Computed values

Calculations on atomic Al adsorbed on Al/Ni-terminated NiAl(110) precovered with 12.2 Al per nm² (1.64 nm² cell) with r²SCAN+rVV10//rev-vdW-DF2 (remark: the same calculation in rev-vdW-DF2 missed its lab check on clean surfaces; the surface itself rearranges; the clean surface's cell may differ in width) yield a change in adsorption energy relative to the clean surface (positive = weaker binding) of -0.76 eV.
With r²SCAN+rVV10//rev-vdW-DF2, we obtain for atomic O adsorbed on Ru(0001) precovered with 1.3 dmbd per nm² (1.59 nm² cell, dmbd: 2,3-dimethylbutadiene) (remark: the same calculation in rev-vdW-DF2 missed its lab check on clean surfaces; the clean surface's cell may differ in width) a change in adsorption energy relative to the clean surface (positive = weaker binding) of -0.05 eV.
With RPBE//rev-vdW-DF2, we obtain for Rh(acac)(CO)2 adsorbed on Rh(111) precovered with 10.2 Si per nm² (1.57 nm² cell, acac: acetylacetonate) (remark: the same calculation in rev-vdW-DF2 missed its lab check on clean surfaces; it binds differently on the clean surface) a change in adsorption energy relative to the clean surface (positive = weaker binding) of -0.91 eV.
Calculations on IrH(PF₃)₄ on P/Ir(111) at an P precoverage of 5.0 atoms/nm² (1.61 nm² cell) with rev-vdW-DF2 (remark: this method missed its lab check on clean surfaces; an adsorbed state may be short-lived) yield a change in adsorption energy relative to the clean surface (positive = weaker binding) of 0.09 eV.
Calculations on atomic I adsorbed on Ni/Si-terminated NiSi(111) precovered with 1.9 (Cp) per nm² (1.54 nm² cell) with RPBE//rev-vdW-DF2 (remark: the same calculation in rev-vdW-DF2 missed its lab check on clean surfaces; the clean surface's cell may differ in width) yield a change in adsorption energy relative to the clean surface (positive = weaker binding) of -0.08 eV.
With optB88-vdW//rev-vdW-DF2, we obtain for SiH₃* on (CH₃)₃CN-precovered Mo(110), 2.9 (CH₃)₃CN nm⁻² (1.75 nm² cell) (remark: the same calculation in rev-vdW-DF2 missed its lab check on clean surfaces; an adsorbed state may be short-lived; the clean surface's cell may differ in width) a change in adsorption energy relative to the clean surface (positive = weaker binding) of 0.18 eV.
With r²SCAN+rVV10//rev-vdW-DF2, we obtain for Co(tmeda)Cl adsorbed on Co/Si-terminated CoSi(100) precovered with 15.4 Si per nm² (1.56 nm² cell, tmeda: tetramethylethylenediamine) (remark: the same calculation in rev-vdW-DF2 missed its lab check on clean surfaces; the surface itself rearranges; an adsorbed state may be short-lived; the layer is metastable; the slab's lower magnetic state isn't used; it binds differently on the clean surface) a change in adsorption energy relative to the clean surface (positive = weaker binding) of 0.68 eV.